Calculated properties

Calculations on ZrTi$_2$MoN$_4$ (zirconium titanium molybdenum nitride) (R3m, rhombohedral) (-0.5% biaxial strain in the (0001) plane) with GGA-PBEsol yield an atomic volume of 10.0 A^3/atom.

With PET-OMat-S (machine-learned potential), we obtain for the Co-Au-In compound CoAu$_2$In$_2$ (P3m1, trigonal) a K$_0$ of 85 GPa.

Calculations on V$_2$ZrPd$_4$Ge$_2$Si$_2$ (Immm, orthorhombic) with r²SCAN (remark: doubtful) yield a formation enthalpy of -0.59 eV/atom.

With PET-OMat-S (machine-learned potential), we obtain for Mg$_3$GeS$_2$Se$_2$ (Cmmm, orthorhombic) a K$_0$ of 65 GPa.